{"formula": "GeBi₂Te₄", "case": "isolated sheet, isotropic in-plane strain of +2%", "xc": "PET-OMat-S (machine-learned potential)", "remark": "without LO-TO splitting", "highest zone-center phonon [cm-1]": 138}
{"formula": "InAlLuScO₆", "sg": "#146", "xc": "PBE", "calculated smallest direct gap [eV]": 3.747}
{"formula": "HfN", "sg": "Fm-3m", "case": "on the lattice of TiN", "experimental value": "unstrained HfN (rock salt, Fm-3m): bulk modulus = 306 GPa (from single-crystal elastic constants)", "xc": "PBEsol", "bulk modulus [GPa]": 637}
{"formula": "GePb₃C₃Sn", "sg": "#156", "xc": "optB86b-vdW", "volume [Å³/atom]": 21.6}
{"formula": "ZnSe", "sg": "#194", "xc": "LDA", "density of states within about 0.2 eV of the Fermi level [states/eV per atom]": 0.114, "energy relative to the zinc blende structure [meV/atom]": 282.6}
{"formula": "ordered IrNi₃Ge₀.₅Si₃.₅", "sg": "#6", "case": "(001) plane strained biaxially by +1%, remaining dimensions unchanged", "xc": "PBEsol", "density of states within about 0.4 eV of the Fermi level [states/eV per atom]": 0.274, "energy relative to the unstrained cell [meV/atom]": 3.414, "mean in-plane stress, positive in tension [GPa]": 4.258}
{"formula": "Ni6MnO8", "sg": "R-3m", "case": "+1% biaxial strain in the (0001) plane", "xc": "PBE", "strain normal to the (0001) plane [%]": -1.041}
{"formula": "Zn₃Na₂GeAs₄", "sg": "#21", "xc": "PBE", "remark": "doubtful", "density of states within about 0.2 eV of the Fermi level [states/eV per atom]": 0.138}
{"formula": "GaB₂AsSb₂", "sg": "#156", "xc": "PBE", "density of states within about 0.2 eV of the Fermi level [states/eV per atom]": 0.168}
{"formula": "Hf₂Te₂P", "case": "isolated sheet, with the lattice vectors of Ti₂Te₂P", "xc": "r2SCAN", "work function [eV]": 4.81}
{"formula": "NbSiC₂", "sg": "#156", "xc": "MACE-MPA-0 (machine-learned potential)", "volume [Å³/atom]": 12.3}
{"formula": "NiCo₃C₂", "sg": "#6", "case": "biaxially strained by +2.4% in the (001) plane", "xc": "PBEsol", "lattice constant a [Å]": 4.395, "lattice constant b [Å]": 2.910, "lattice constant c [Å]": 4.248, "density [g/cm³]": 7.933, "mean distance to the nearest neighbour [Å]": 1.875, "shortest distance from Ni to its first shell of neighbours [Å]": 1.915}
{"formula": "Cu₂BaPCl", "sg": "#107", "xc": "PET-OMat-S+D3(BJ) (machine-learned potential)", "remark": "doubtful: the cell is unstable against strain in DFT", "elastic constant C11 [GPa]": 92.92, "elastic constant C12 [GPa]": -10.42, "elastic constant C13 [GPa]": 10.31, "elastic constant C33 [GPa]": 39.39, "elastic constant C44 [GPa]": -7.74}
{"formula": "GaAlP2", "sg": "R3m", "xc": "LDA", "remark": "without LO-TO splitting", "highest zone-center phonon [cm-1]": 447}
{"formula": "TiRu2Cu", "sg": "P4/mmm", "xc": "PET-MAD-S 1.6 (machine-learned potential)", "shear modulus (Hill average) [GPa]": 56.57, "Young's modulus (Hill average) [GPa]": 154.5, "elastic constant C11 [GPa]": 249.8, "elastic constant C12 [GPa]": 157.1, "elastic constant C13 [GPa]": 166.3, "elastic constant C33 [GPa]": 243.8}
{"formula": "ordered NiGe₀.₁₂₅Si₀.₈₇₅", "sg": "#6", "case": "+1.5% strain applied along the [100] axis", "xc": "GFN1-xTB (tight binding)", "remark": "doubtful: it relaxed to a cell whose proportions differ from the given one's by over 8%", "volume [Å³/atom]": 13.8}